formula  system  functional  remark  result
amorphous In-Ga-Zn oxide (In:Ga:Zn = 3:2:1)  O atom (neighbours Zn at 2.00 Å (which has 3 O), Zn at 2.10 Å (4 O), In at 2.10 Å (4 O), In at 2.35 Å (5 O); 2.47 Å from the defect) at an O vacancy holding two H (charge 0; as two H on metals; the missing O was bonded to 1 In, 1 Ga and 1 Zn; nearest metals Ga at 1.8 Å, Zn at 1.9 Å, In at 2.2 Å, Ga at 3.2 Å and Ga at 3.5 Å)  LAK ΔSCF on r2SCAN geometries  not checked against measurements; a learned potential made the glass  E<sub>B</sub>(O 1s) − ⟨E<sub>B</sub>(O 1s, defect-free film)⟩ 0.12 eV
amorphous In-Ga-Zn-O (In:Ga:Zn = 2:3:1)  O atom (of a hydroxyl; neighbours Ga at 1.87 Å (which has 4 O), In at 2.19 Å (6 O); H at 0.989 Å; 0.99 Å from the defect) at interstitial H (charge -1; as a hydroxyl; nearest metals Ga at 2.5 Å, In at 2.7 Å, In at 2.8 Å, In at 3.0 Å and Ga at 3.0 Å)  HSE06 ΔSCF on r2SCAN geometries  a learned potential made the glass; it may ionize in a larger cell; metals trap two of the electrons, and in HSE06 such forms are almost never as stable as charge +1; without the cell's charged background, about 0.2 eV higher per unit of positive charge  E<sub>B</sub>(O 1s) − ⟨E<sub>B</sub>(O 1s, defect-free film)⟩ 0.66 eV
amorphous In-Ga-Zn-O (In:Ga:Zn = 4:1:1)  O atom (neighbours In at 2.14 Å (which has 5 O), In at 2.20 Å (6 O), In at 2.26 Å (6 O), In at 2.27 Å (5 O); 3.6 Å from the defect) at an O vacancy (charge +2; the missing O was bonded to 3 In; nearest metals In at 2.3 Å, In at 2.4 Å, In at 2.8 Å, In at 3.6 Å and In at 3.6 Å)  HSE06 ΔSCF on r2SCAN geometries  not checked against measurements; a learned potential made the glass; includes a lasting rearrangement of the glass; without the cell's charged background, about 0.2 eV higher per unit of positive charge  E<sub>B</sub>(O 1s) − ⟨E<sub>B</sub>(O 1s, defect-free film)⟩ 0.23 eV
Si(001)–SiO<sub>2</sub> interface subjected to a biaxial compression of 1.5%  O atom (bonded to 2 Si at 1.60 to 1.62 Å with an angle of 146°; 3.3 Å from the defect's centre; 4.3 Å into the amorphous SiO2 from the other interface) at interstitial H (charge -1; 5.1 Å into the amorphous SiO2 from the interface) in a stack  HSE06 ΔSCF  atoms' shifts narrowly missed their lab check; one small model of the interface  ΔE<sub>B</sub>(O 1s) referenced to the average line position inside the a-SiO<sub>2</sub> layer without the defect -1.14 eV